DFT results

anisotropic Eliashberg theory in r²SCAN run on Ba2Pd7 [R-3m] finished: anisotropic Eliashberg Tc (r2SCAN, with any spin-orbit correction) = 0.1 K
HSE06+D3 run on SnSe2 [I-42d] finished: net magnetic moment μ = 0.00 Bohr magnetons per atom
r²SCAN run on InGaAl2O6 [C2/c] finished: volume per atom = 11.6 Å3/atom
GGA-PBEsol run on Mn6Co5Ge [Cmmm] finished: electrical resistivity due to phonon scattering at 300 K along the least resistive direction = 19.02 micro-ohm cm, mean spin polarization of the phonon-limited electrical conductivity = 14 %, magnitude of the mean phonon-limited current spin polarization = 14 %, highest spin polarisation of the phonon-limited conductivity along any direction = 18 %
r²SCAN+rVV10 run on SrMg5Sb4 [P-3m1] finished: volume per atom = 27.9 Å3/atom
r²SCAN+rVV10 run on Cu2SiS3 [Cmc21], (100) facet finished: surface energy = 0.42 J/m2
the Boltzmann equation for a metal (on r²SCAN's electron-phonon coupling, with PBEsol's spin-orbit correction) run on CaAuSn [Imm2] finished: electron mean free path at 300 K = 9.6 nm, intrinsic (phonon-limited) resistivity ρe-ph at T = 300 K (r²SCAN plus SOC correction, if any) = 35.53 micro-ohm cm, electrical resistivity of a square nanowire 8 nm wide at 300 K (r2SCAN, with any SOC correction) = 45.7 micro-ohm cm, electron transport relaxation time τtr at 300 K (Drude model, r2SCAN, incl. any SOC correction) = 12.0 fs, ratio of worst-direction to best-direction resistivity in r2SCAN, after any SOC correction = 1.25, ρph(300 K) along the best-conducting direction (r2SCAN, SOC-corrected where applicable) = 31.54 micro-ohm cm
Boltzmann equation in r²SCAN, with Cd's mass set to 65.4 run on ilmenite CdSnO3 [R-3], temperature: 300, mass of: Cd, mass: 65.4 finished: directionally averaged κL at 300 K from the r2SCAN phonon BTE with one element's mass altered = 9.08 W m⁻¹ K⁻¹, maximum directional κL at 300 K from the r2SCAN phonon Boltzmann transport equation with one element's mass modified = 10.29 W m⁻¹ K⁻¹, r2SCAN BTE phonon thermal conductivity κph in the direction of poorest heat conduction at 300 K, with one element assigned a different mass = 6.66 W m⁻¹ K⁻¹, r2SCAN-BTE phonon thermal conductivity anisotropy factor (highest/lowest direction) at 300 K after changing the atomic mass of one element = 1.54, direction-averaged κL at 300 K without isotope scattering (r2SCAN phonon BTE, modified atomic mass for one element) = 9.19 W m⁻¹ K⁻¹, mean relative phonon linewidth at 300 K (BTE, r2SCAN, one element's mass changed) = 1.82 %
r²SCAN with the gap of HSE06, with independent particles run on SrLa2O4 [Cmce] finished: film k at 193 nm = 0.70, optical constant n of the film at a wavelength of 193 nm = 2.76
Meep, on r²SCAN run on YV3Co3Sn6 [P6mm], gap: HSE06, wavelength: 365, period: 100, width: 30, height: 150 finished: extinction ratio of the wire grid at 365 nm = 39.4 dB, WGP transmission T (λ = 365 nm) = 63 %
r²SCAN run on Sc2SiSe [R-3m] finished: formation energy = -1.32 eV atom⁻¹
r²SCAN run on GaAlO2 [R-3m], (0001) surface finished: surface energy = 0.85 J/m2
Boltzmann transport at a constant relaxation time (r²SCAN's bands fitted to HSE06's, with spin-orbit coupling) run on CdBe2Se3 [Cmc21], temperature: 900, bands: hse06, doping: 20 finished: CRTA Seebeck coefficient α at a p-type carrier density of 10²⁰ cm⁻³ and 900 K = 250 μV/K, inertial (conductivity) effective mass at 900 K with 10²⁰ holes/cm³ = 0.89 m0, p-type Fermi surface complexity factor Nv*K* at 10²⁰ cm⁻³ and 900 K = 1.3, peak thermoelectric power factor (PF) for holes at 900 K with a constant relaxation time of 10 fs = 26.4 μW/(cm K²), maximum p-type power factor along the best axis at 900 K (τ = 10 fs) = 31.0 μW/(cm K²), peak σS² along the most favourable axis relative to σS² along the least favourable axis at equal p-type doping (900 K) = 1.4
the Bethe-Salpeter equation for an X-ray absorption spectrum (on r²SCAN's bands) run on PrNHCl [Pnma] finished: N K-edge XANES first-peak cross section (BSE) = 2.47 Mb
r²SCAN+rVV10 run on Y2AuTe [Cmcm] finished: bulk modulus B0 = 75 GPa
r²SCAN run on Na2CdGeO4 [I-4] finished: hydrostatic piezoelectric coefficient dh = 0.0 pC/N, max. piezoelectric shear coefficient d_shear = 35.5 pC/N, maximum thickness-shear mode (TSM) coupling k² = 19.6 %
r²SCAN run on trirutile ZnTa2O6 finished: lattice contribution to the thermal conductivity along a at 300 K (Boltzmann transport, r2SCAN functional) = 4.72 W m⁻¹ K⁻¹, component of the lattice thermal conductivity tensor along b at 300 K (DFT-r2SCAN, BTE) = 4.72 W m⁻¹ K⁻¹, r2SCAN BTE lattice thermal conductivity along c at 300 K = 4.15 W m⁻¹ K⁻¹, cutoff MFP giving half of the total lattice thermal conductivity at 300 K by the BTE with the r2SCAN meta-GGA = 12.2 nm, r2SCAN-BTE orientationally averaged lattice thermal conductivity at 300 K in the isotopically pure limit = 4.55 W m⁻¹ K⁻¹, Γ_4ph/Γ_total of heat-carrying phonons at 300 K (r2SCAN, BTE) = 12.5 %
r²SCAN+rVV10 run on CuMgGaTe3 [C2221] finished: volume per atom = 28.9 Å3/atom
r²SCAN run on Ti2C [Fd-3m] finished: bulk modulus B0 = 148 GPa
r²SCAN run on K2HgSiTe4 [I-42m] finished: modulus of rigidity (G) = 10 GPa, Young modulus = 26 GPa
r²SCAN+rVV10, without spin-orbit coupling, averaged at 300 K, over all directions run on HgGa4As4S [R3m] finished: average hole effective mass = 0.36 m0
r²SCAN run on A15 Ti3Pt, (110) facet finished: surface energy = 2.28 J/m2
HSE run on NaSi2N3 [Cmc21] finished: computed Eg = 5.77 eV
Boltzmann equation in PET-MAD, on a structure that the potential relaxed and DFT didn't, with Mg's mass set to 51.7 run on Mg3As2O8 [P21/c], temperature: 300, mass of: Mg, mass: 51.7 finished: κC/(κP + κC) at T = 300 K (MLIP-based phonon BTE, mass substitution on one element) = 6.57 %, relative contribution of four-phonon processes to the scattering of heat-carrying modes at 300 K, from the Boltzmann transport equation with a machine-learned potential and one element's atomic mass modified = 4.7 %, mean free path above which phonons carry half of the heat at 300 K (Boltzmann transport equation, machine-learned potential, altered mass for one element) = 26.2 nm, a-axis phonon thermal conductivity κph at T = 300 K (Boltzmann transport, machine-learned force field, one element's mass artificially changed) = 6.47 W m⁻¹ K⁻¹, BTE-calculated LTC along the b axis at 300 K using a machine-learned force field with one element assigned a different mass = 4.35 W m⁻¹ K⁻¹, MLIP-based κph parallel to c at 300 K from the Peierls–Boltzmann equation, with one element assigned a different atomic mass = 5.12 W m⁻¹ K⁻¹
r²SCAN run on Zn3Ti2O7 [Cmc21], (401) facet finished: surface energy = 1.22 J/m2
r²SCAN run on Cs2AgYBr6 [I4/m], (001) surface finished: surface energy = 0.20 J/m2
HSEsol run on Ga2GeS [I-42d] finished: net magnetic moment μ = 0.00 Bohr magnetons per atom
r²SCAN run on V2F7 [Pbcn] finished: bulk modulus B0 = 26 GPa
r²SCAN+rVV10 run on 2H-WSe2 [P63/mmc] finished: crystallographic density Dx = 9.15 g/cc, E_compound − E_competing phases = -614 meV atom⁻¹, atomisation energy per atom = 5.21 eV atom⁻¹; vs measured: density = 9.2 g/cm³ (hexagonal, 298 K), cohesive energy = 5.13 eV per atom (heats of formation)
r²SCAN run on Cs2MnTe2 [Ibam] finished: formation energy = -1.13 eV atom⁻¹
r²SCAN run on MgZnSi2As4 [I-4] finished: bulk modulus B0 = 71 GPa
r²SCAN run on CuCd2AlS4 [I-4] finished: lattice contribution to the thermal conductivity along a at 300 K (Boltzmann transport, r2SCAN functional) = 5.64 W m⁻¹ K⁻¹, component of the lattice thermal conductivity tensor along b at 300 K (DFT-r2SCAN, BTE) = 5.64 W m⁻¹ K⁻¹, r2SCAN BTE lattice thermal conductivity along c at 300 K = 4.96 W m⁻¹ K⁻¹, cutoff MFP giving half of the total lattice thermal conductivity at 300 K by the BTE with the r2SCAN meta-GGA = 163.7 nm, r2SCAN-BTE orientationally averaged lattice thermal conductivity at 300 K in the isotopically pure limit = 5.50 W m⁻¹ K⁻¹, Γ_4ph/Γ_total of heat-carrying phonons at 300 K (r2SCAN, BTE) = 17.8 %